r2SCAN meta-GGA gives Pd6Y2P (Fm-3m) a states at the Fermi level of 0.39 per eV per atom.

r2SCAN meta-GGA predicts that Mn8WTa3 (P1) has a states at the Fermi level of 0.86 per eV per atom.

r2SCAN+rVV10 gives SnSbTeSe2 (P21/m) a states at the Fermi level of 0.33 per eV per atom.

r2SCAN meta-GGA gives Ir4La2SbAs3 (P-4m2) a states at the Fermi level of 0.44 per eV per atom.

r2SCAN meta-GGA predicts that Au4Pd7Y (P-1) has a states at the Fermi level of 0.30 per eV per atom.

r2SCAN meta-GGA gives Rh5Mg3B2 (P4/mbm) a states at the Fermi level of 0.29 per eV per atom.

r2SCAN+rVV10 predicts that Bi3In4 (R-3) has a states at the Fermi level of 0.44 per eV per atom.

r2SCAN meta-GGA predicts that CdNi4Zr (F-43m) has a states at the Fermi level of 0.59 per eV per atom.

r2SCAN meta-GGA gives Sr4Mg6F19 (I23) a states at the Fermi level of 0.067 per eV per atom.

r2SCAN meta-GGA predicts that Nb2VAlB8 (P6/mmm) has a states at the Fermi level of 0.29 per eV per atom.

r2SCAN meta-GGA gives ScBaGe (P4/nmm) a states at the Fermi level of 0.40 per eV per atom.

r2SCAN meta-GGA gives AuCu2Rh (P4/mmm) a states at the Fermi level of 0.79 per eV per atom.

r2SCAN meta-GGA predicts that Ni2TaMg (P4/mmm) has a states at the Fermi level of 0.65 per eV per atom.

r2SCAN meta-GGA predicts that CuNi2Co (Pmmm) has a states at the Fermi level of 0.70 per eV per atom.

r2SCAN meta-GGA gives Ir5VNb4 (P4/mmm) a states at the Fermi level of 0.72 per eV per atom.

r2SCAN meta-GGA predicts that In3CuLa2 (Pmm2) has a states at the Fermi level of 0.59 per eV per atom.

r2SCAN meta-GGA predicts that Ga4Zn2Ti3 (C2/m) has a states at the Fermi level of 0.33 per eV per atom.

r2SCAN meta-GGA predicts that In5ZnSc2 (Amm2) has a states at the Fermi level of 0.42 per eV per atom.

r2SCAN meta-GGA predicts that ZnCo2La5 (I4/mcm) has a states at the Fermi level of 0.83 per eV per atom.

r2SCAN+rVV10 predicts that InPd3Ba2Sb4 (P-4m2) has a states at the Fermi level of 0.38 per eV per atom.

r2SCAN meta-GGA gives Co4TaYB4 (P4/mmm) a states at the Fermi level of 0.51 per eV per atom.

r2SCAN meta-GGA gives monoclinic FeUGe (P21/m) a states at the Fermi level of 0.57 per eV per atom.

r2SCAN meta-GGA gives MgHfRhCu (F-43m) a states at the Fermi level of 0.62 per eV per atom.

r2SCAN meta-GGA gives YScIr (C2/m) a states at the Fermi level of 0.89 per eV per atom.